Computed values

- hydroxylated monoclinic HfO2(001), with 7.6 bridging OH per nm², band of the antisymmetric Hf-O stretch of O bonded to three Hf (mixed with the skeletal bend at Hf bonded to Cl and four O; Hf-O stretch of O bonded to two Hf; the 2nd highest in wavenumber of 3 such; one mode per cell) at the reacting site after the step O-H* + (O)2HfCl2* → (O)3HfCl* + HCl (earlier: HfCl4 binds at O-H and loses Cl as HCl, then the grafted group loses Cl as HCl to another O-H; one surface proton had also moved), 1.1 nm² cell: r²SCAN+rVV10 (remark: the product may have lower forms) mean length of the stretching bonds 2.090 Å, Cartesian force constant between the bond's two atoms (along the bond) 6.5 eV/Å²
- α-cristobalite SiO2(101) with 4.9 single silanols per nm², band of the O-H stretch of weakly hydrogen-bonded OH bonded to Si (4 modes per cell) at the reacting site before the step O-MoOCl3* + NH3 → O-MoOCl2(NH2)* + HCl (earlier: MoOCl4 binds at O-H and loses Cl as HCl), 1.6 nm² cell: rev-vdW-DF2 mean length of the stretching bonds 0.975 Å
- amorphous Si₃N₄ with 4.3 NH₂/nm² and 4.3 NH/nm², band of the N-H stretch of hydrogen-bonded NH bonded to two Si (one mode per cell) at the reacting site before the step N-H* + Hf(NMe2)4 → N-Hf(NMe2)3* + HNMe2, slab model with a cell area of 1.2 nm²: GGA-PBEsol (remark: one small patch, and a learned potential made the glass) mean length of the stretching bonds 1.032 Å
- amorphous InGaZnO4 with 6.9 OH per nm², band of the Ga-O stretch of OH bonded to Ga and Mo (one mode per cell) at the reacting site before the step O-MoO2Cl* + H2O → O-MoO2(OH)* + HCl (earlier: MoO2Cl2 binds at O-H and loses Cl as HCl), 1.2 nm² cell: r²SCAN+rVV10 (remark: one small patch, and a learned potential made the glass) mean length of the stretching bonds 1.856 Å, Cartesian force constant between the bond's two atoms (along the bond) 13.0 eV/Å²
- H-terminated Si(110) (apart from the reaction site), band of the Si-H stretch of SiH bonded to three Si (the lower in wavenumber of 2 such; one mode per cell) at the reacting site after the step H2O(g) → OH* + H* (at two bonded surface atoms (bare Si and bare Si)), slab model with a cell area of 1.3 nm²: r²SCAN+rVV10 (remark: the product may have lower forms) mean length of the stretching bonds 1.503 Å, Cartesian force constant between the bond's two atoms (along the bond) 15.0 eV/Å²